hexagonal ZrPt₃Al₂ in P6₃/mmc | r2SCAN | interband ε2 (0.5 eV): 15 | interband ε2 (0.75 eV): 42 | interband ε2 (1 eV): 32 | interband ε2 (1.25 eV): 25 | interband ε2 (1.5 eV): 18 | interband ε2 (2 eV): 13
tetragonal Rh₂Ga in I4/mmm | r2SCAN | interband ε2 (3 eV): 13 | interband ε2 (5 eV): 6.4
tetragonal CaSc in P4/nmm | r2SCAN | interband ε2 (3 eV): 4.4 | interband ε2 (5 eV): 3.0
monoclinic La₂NiGa in P2₁/m | r2SCAN | interband ε2 (0.5 eV): 57 | interband ε2 (0.75 eV): 47 | interband ε2 (1 eV): 31 | interband ε2 (1.25 eV): 25 | interband ε2 (1.5 eV): 24 | interband ε2 (2 eV): 21
orthorhombic Mg₆PtAg₅ in Cmmm | r2SCAN | interband ε2 (3 eV): 4.5 | interband ε2 (5 eV): 3.1
Y3Pd2Au in P4/mmm | r2SCAN | interband ε2 (0.5 eV): 53 | interband ε2 (0.75 eV): 16 | interband ε2 (1 eV): 10 | interband ε2 (1.25 eV): 12 | interband ε2 (1.5 eV): 9.4 | interband ε2 (2 eV): 5.9
tetragonal CaRhGa₆ in P4/mmm | r2SCAN | interband ε2 (3 eV): 14 | interband ε2 (5 eV): 7.6
cubic GdRuGa₃ in Pm3̄m | r2SCAN | interband ε2 (0.5 eV): 48 | interband ε2 (0.75 eV): 28 | interband ε2 (1 eV): 19 | interband ε2 (1.25 eV): 22 | interband ε2 (1.5 eV): 28 | interband ε2 (2 eV): 21
monoclinic Ta₂W₃Mo₂ in C2/m | r2SCAN | interband ε2 (3 eV): 22 | interband ε2 (5 eV): 20
BaIn in I4/mmm | r2SCAN | interband ε2 (3 eV): 10 | interband ε2 (5 eV): 4.7
HfPdAg in P4/nmm | r2SCAN | interband ε2 (3 eV): 14 | interband ε2 (5 eV): 13
orthorhombic BaPtAl₄ in Pmma | r2SCAN | interband ε2 (3 eV): 17 | interband ε2 (5 eV): 5.8
rhombohedral CrMnGaC in R3m | r2SCAN | interband ε2 (0.5 eV): 44 | interband ε2 (0.75 eV): 43 | interband ε2 (1 eV): 34 | interband ε2 (1.25 eV): 26 | interband ε2 (1.5 eV): 20 | interband ε2 (2 eV): 33
orthorhombic Ca₂AuGeSi₂ in Fmmm | r2SCAN | interband ε2 (3 eV): 13 | interband ε2 (5 eV): 6.5
La2GeSi in Cmc21 | r2SCAN | interband ε2 (3 eV): 15 | interband ε2 (5 eV): 8.8
AuCu3-type TmIn₃ | r2SCAN | interband ε2 (3 eV): 9.9 | interband ε2 (5 eV): 6.8
Cr2CoIr in I4/mmm | r2SCAN | interband ε2 (0.5 eV): 96 | interband ε2 (0.75 eV): 66 | interband ε2 (1 eV): 58 | interband ε2 (1.25 eV): 40 | interband ε2 (1.5 eV): 31 | interband ε2 (2 eV): 32
Cu2Au4AlSn in R-3m | r2SCAN | interband ε2 (3 eV): 11 | interband ε2 (5 eV): 4.8
Y3Zn2In4 in C2/m | r2SCAN | interband ε2 (0.5 eV): 45 | interband ε2 (0.75 eV): 25 | interband ε2 (1 eV): 20 | interband ε2 (1.25 eV): 21 | interband ε2 (1.5 eV): 22 | interband ε2 (2 eV): 18
orthorhombic Pd₃Cu in Imm2 | r2SCAN | interband ε2 (3 eV): 11 | interband ε2 (5 eV): 6.0
YHfCu4 in P4/mmm | r2SCAN | interband ε2 (3 eV): 12 | interband ε2 (5 eV): 11
hexagonal ScIrSn in P6̄2m | r2SCAN | interband ε2 (0.5 eV): 37 | interband ε2 (0.75 eV): 14 | interband ε2 (1 eV): 5.5 | interband ε2 (1.25 eV): 6.1 | interband ε2 (1.5 eV): 9.5 | interband ε2 (2 eV): 16
rhombohedral RbCd₄As₂P in R3̄m | r2SCAN+rVV10 | interband ε2 (3 eV): 13 | interband ε2 (5 eV): 7.9
orthorhombic Rh₃B in Imm2 | r2SCAN | interband ε2 (0.5 eV): 160 | interband ε2 (0.75 eV): 95 | interband ε2 (1 eV): 63 | interband ε2 (1.25 eV): 42 | interband ε2 (1.5 eV): 30 | interband ε2 (2 eV): 26